Calculated properties

| Crystal | Case | Theory | Remark | Result |
|---|---|---|---|---|
| F at the coincidence interface of Rh(111) with N-terminated TiN(111) | one solute atom per 1.00 nm², matched at 16:13 surface cells, rotated by 13.9°, TiN strained by -0.4% and -0.4% | DFT (PBEsol) | not checked against measurements; an idealized interface, with no sites tried inside the TiN; a lower, rearranged form isn't counted | solute binding energy at the most stable site relative to a substitutional site in bulk Rh, negative if bound -1.63 eV |
| silicon at the Σ7 (321)[-111] symmetric tilt grain boundary in fcc rhodium | solute coverage of one atom per 0.81 nm² | DFT (PBEsol) | the same calculation in r2SCAN missed its lab check | solute binding energy at the most stable site relative to a substitutional site in bulk Rh, negative if bound -0.90 eV |
| interfacial P in the Rh(111)/Al2O3(0001) coincidence interface (alpha polymorph of Al2O3, Al-terminated) | 0.75 nm² of interface per solute atom, surface cell ratio 3:1, relative rotation 30°, residual Al2O3 strain -2.2% / -2.2% | RPBE | not checked against measurements; an idealized interface, with no sites tried inside the Al2O3; the cell's two interfaces act on each other across the thin layer | solute binding energy at the most stable site relative to a substitutional site in bulk Rh, negative if bound -0.89 eV |
| Mn at the coherent interface of Rh(111) with Ru(0001) | substituting for Rh 3.3 Å from the interface plane, one solute atom per 0.75 nm², matched at 1:1 surface cells, rotated by 0°, Ru strained by -0.6% and -0.6% | DFT (r2SCAN) | not checked against measurements; an idealized interface, with no sites tried inside the Ru | impurity segregation energy with respect to the substitutional position in bulk Rh (negative = attractive) 0.02 eV |
| Cu at the coincidence interface of Rh(111) with Ta-terminated WC-type TaN(0001) | one solute atom per 1.00 nm², matched at 16:13 surface cells, rotated by 13.9°, TaN strained by 1.5% and 1.5% | RPBE | not checked against measurements; an idealized interface, with no sites tried inside the TaN | solute binding energy at the most stable site relative to a substitutional site in bulk Rh, negative if bound -0.17 eV |
| Cl solute at the Rh(111)∥BLG coincidence-lattice interface | one solute atom per 0.81 nm², matched at 13:16 surface cells, rotated by 13.9°, graphene strained by -1.6% and -1.6% | RPBE+D4 | not checked against measurements; an idealized interface, with no sites tried inside the graphene | solute binding energy at the most stable site relative to a substitutional site in bulk Rh, negative if bound -2.95 eV |
| silicon at the coincidence-lattice interface of rhodium (111) with the (0001) face of β-phase Si3N4 | 1.56 nm² of interface per solute atom, surface cell ratio 25:3, relative rotation 30°, residual Si3N4 strain 2% / 2% | RPBE | not checked against measurements; an idealized interface, with no sites tried inside the Si3N4 | solute binding energy at the most stable site relative to a substitutional site in bulk Rh, negative if bound -0.83 eV |
| F at the Rh/SiO2 coincidence phase boundary, (111) plane of Rh against the O-terminated (0001) plane of α-quartz SiO2 | 0.81 nm² of interface per solute atom, surface cell ratio 13:4, relative rotation 13.9°, residual SiO2 strain -1.5% / -1.5% | DFT (PBEsol) | not checked against measurements; an idealized interface, with no sites tried inside the SiO2; a lower, rearranged form isn't counted | solute binding energy at the most stable site relative to a substitutional site in bulk Rh, negative if bound -3.04 eV |